Task: estimate the r2SCAN result for a neutral Mo vacancy (next to 4 Mo and 4 W) in WMo3 (space group P4/mmm) (32-atom cell).
Answer: density of states within about 0.4 eV of the Fermi energy 0.519 states/eV per atom

Q: What does PBE+D3 give for neutral As_In in Al1 As3 B1 In1 (space group P3m1) (24-atom cell)?
A: The density of states within about 0.4 eV of the Fermi energy is 0.128 states/eV per atom.

Task: estimate the LDA result for C5 Nb3 W3 (space group Cm).
Answer: density of states within about 0.4 eV of the Fermi energy 0.405 states/eV per atom

Q: What does PBE give for Si substituting for Al (next to 1 Cu and 3 Pt) in PtCu2Al6 (space group P-3m1) (16.7% Si)?
A: The density of states within about 0.4 eV of the Fermi energy is 0.286 states/eV per atom.

Task: estimate the LDA result for Ni substituting for Al (next to 10 Al and 3 Co) in Co2Al5 (space group P63/mmc) (1 in 20).
Answer: density of states within about 0.4 eV of the Fermi energy 0.447 states/eV per atom

Task: estimate the PBEsol result for Ti_Ta in N2 Ta1 W1 (space group Pmm2) (1 in 8).
Answer: density of states within about 0.4 eV of the Fermi energy 0.365 states/eV per atom

Task: estimate the PBE result for Be5 Hf1 (space group P6/mmm).
Answer: density of states within about 0.4 eV of the Fermi energy 0.225 states/eV per atom, Hill shear modulus 122.0 GPa, Young's modulus (Voigt–Reuss–Hill average) 279.1 GPa, single-crystal elastic constant C11 266.2 GPa, single-crystal elastic constant C12 83.19 GPa and single-crystal elastic constant C13 48.75 GPa

Task: estimate the PBEsol result for P_O (6-fold site) in Fe3 Li3 O8 Te1 (space group R-3m) (12.5% P) (remark: doubtful).
Answer: density of states within about 0.4 eV of the Fermi energy 0.380 states/eV per atom, degree of spin polarisation around EF -41.64 %, net magnetic moment of the simulation cell (spin only) 8.862 Bohr magnetons and maximum atom-resolved spin moment 2.816 Bohr magnetons

Task: estimate the PBEsol result for Nb3 Se8 V1 (space group P3m1).
Answer: density of states within about 0.4 eV of the Fermi energy 0.643 states/eV per atom, degree of spin polarisation around EF -7.41 % and maximum atom-resolved spin moment 1.089 Bohr magnetons

Q: What does PBE give for S_Se in Pd1 Se1 Te1 (space group P3m1) (1 in 9)?
A: The density of states within about 0.4 eV of the Fermi energy is 0.441 states/eV per atom.

Task: estimate the r2SCAN result for Hf1 S4 Sn1 (space group P-42₁m).
Answer: density of states within about 0.4 eV of the Fermi energy 0.117 states/eV per atom

Task: estimate the PBEsol result for P_C in C1 Hf1 Ti1 (space group R3m) (under +0.5% of biaxial strain in the (0001) plane, 14.3% P).
Answer: density of states within about 0.4 eV of the Fermi energy 0.627 states/eV per atom

Q: What does PBEsol give for Ga_Si in C40 TaSi₂ (5.56% Ga)?
A: The density of states within about 0.4 eV of the Fermi energy is 0.293 states/eV per atom.

Task: estimate the PBEsol result for Mg_Ag (site 3 of 3) in dyscrasite (Ag₃Sb) (space group Pmm2) (16.7% Mg).
Answer: density of states within about 0.4 eV of the Fermi energy 0.288 states/eV per atom

Task: estimate the PBEsol result for Ba3TaTi2O9 (space group P2/m).
Answer: density of states within about 0.4 eV of the Fermi energy 0.189 states/eV per atom

Q: What does r2SCAN give for neutral Ir_In (12-fold site) in In5 Ir1 La1 (space group P4/mmm) (28-atom cell)?
A: The density of states within about 0.4 eV of the Fermi energy is 0.389 states/eV per atom.

Task: estimate the PBE result for Cd substituting for Al (6-fold site) in δ-Pd2Al3 (space group P-3m1) (1 in 18).
Answer: density of states within about 0.4 eV of the Fermi energy 0.273 states/eV per atom

Q: What does revTPSS give for neutral Hfᵢ in C2 Hf1 N3 Zr4 (space group C2/m) (30-atom cell)?
A: The density of states within about 0.4 eV of the Fermi energy is 0.292 states/eV per atom.

Task: estimate the LDA result for Ag_Ni in Ni1 Ru2 (space group P-3m1) (11.1% Ag).
Answer: density of states within about 0.4 eV of the Fermi energy 1.277 states/eV per atom

Task: estimate the PBE+rVV10L result for Ge1 Se4 Sn1 (space group P-3m1) (remark: doubtful).
Answer: density of states within about 0.4 eV of the Fermi energy 0.249 states/eV per atom

Task: estimate the PBE result for Al_Ni (site 2 of 2) in Co1 Ni2 Ru1 Si8 (space group P2/m) (1 in 4).
Answer: density of states within about 0.4 eV of the Fermi energy 0.322 states/eV per atom

Q: What does revPBE+D3(BJ) give for lautite (CuAsS) (space group Pnma)?
A: The density of states within about 0.4 eV of the Fermi energy is 0.103 states/eV per atom.

Q: What does PBE give for Al5 V2 (space group P4/mbm)?
A: The density of states within about 0.4 eV of the Fermi energy is 0.594 states/eV per atom.

Task: estimate the GFN1-xTB (tight binding) result for C2 Si3 (space group R3m).
Answer: density of states within about 0.4 eV of the Fermi energy 0.114 states/eV per atom

Q: What does LDA give for Pb_Al (next to 2 Ag and 10 Al) in Ag1 Al6 (space group C2/m) (16.7% Pb)?
A: The density of states within about 0.4 eV of the Fermi energy is 0.396 states/eV per atom.

Measurements on Mn3AlC (Pm-3m) find an ordered moment of 1.25 μB (perovskite type, for Mn).
Task: estimate the LDA result for Mn3AlC (space group Pm-3m).
Answer: density of states within about 0.4 eV of the Fermi energy 1.049 states/eV per atom, degree of spin polarisation around EF -30.50 % and maximum atom-resolved spin moment 1.563 Bohr magnetons

Task: estimate the SCAN result for a neutral Ge-on-Pt antisite (site 5 of 6) in Pt8Ge3Si5 (space group Cm) (32-atom cell).
Answer: density of states within about 0.4 eV of the Fermi energy 0.274 states/eV per atom

Q: What does r2SCAN give for Si3 Ti3 V2 (space group P6₃/mcm)?
A: The density of states within about 0.4 eV of the Fermi energy is 0.622 states/eV per atom.

Task: estimate the rSCAN result for Hf1 Se3 Te1 Zr1 (space group P3m1).
Answer: density of states within about 0.4 eV of the Fermi energy 0.157 states/eV per atom

Q: What does r2SCAN give for neutral V_Pd (14-fold site) in Al2 Pd3 (space group I4/mmm) (25-atom cell)?
A: The density of states within about 0.4 eV of the Fermi energy is 0.321 states/eV per atom.

Task: estimate the r2SCAN result for neutral V_C (site 3 of 3) in C6 Ta5 Zr1 (space group P-3m1) (36-atom cell).
Answer: density of states within about 0.4 eV of the Fermi energy 0.283 states/eV per atom

Task: estimate the r2SCAN result for neutral Oᵢ in cubic Laves phase MgCu₂ (24-atom cell).
Answer: density of states within about 0.4 eV of the Fermi energy 0.329 states/eV per atom